Computed values

Crystal & Space group & Functional & Result \\
\hline
Ba1 Cr1 F7 Mg1 & P2$_{1}$/c & r2SCAN+U & mean Bader charge (Ba) 1.77 e; mean Bader charge (Mg) 1.79 e; mean Bader charge (Cr) 2.06 e; mean Bader charge (F) -0.80 e \\
Ce2 I6 Li1 & P$\bar{1}$ & r2SCAN+rVV10 shifted to the HSE06 gap & refractive index at 589 nm (at 9° from b) 1.84; refractive index at 589 nm (at 23° from a) 2.02; refractive index at 589 nm (nearly perpendicular to the ab plane) 2.12 \\